Simulation summary

PBEsol gives Ta diffusion within the Σ5 symmetric tilt grain boundary with (210) boundary plane and [001] tilt axis in fcc Ir (remark: the same calculation in r2SCAN missed its lab check) an activation energy including any defect formation (along [001]) of 3.17 eV, an activation energy including any defect formation (along [1-20]) of 3.23 eV, an activation energy in the easiest direction minus the bulk's of -1.56 eV and an activation energy in the easiest direction minus the bulk's, plus the segregation energy of -1.74 eV. RPBE gives Mo transport along the (11-24)/[1-100] symmetric tilt grain boundary in hexagonal close-packed Ru (remark: the same calculation in r2SCAN missed its lab check) an activation energy including any defect formation (along [1-100]) of 2.83 eV, an activation energy including any defect formation (along [22-4-3]) of 2.70 eV, an activation energy in the easiest direction minus the bulk's of -2.20 eV and an activation energy in the easiest direction minus the bulk's, plus the segregation energy of -2.32 eV.